Computed values

HSE06 run on Se₂S (P2/c) finished: calculated electronic band gap = 1.7 eV
r2SCAN run on Pt₂Cu (P6₃/mmc) finished: volumetric mass density = 17.67 g/cm^3, energy above the lowest-energy combination of other phases = 39 meV/atom, atomization energy per atom = 5.20 eV atom⁻¹, total density of states (TDOS) at EF = 0.83 per eV per atom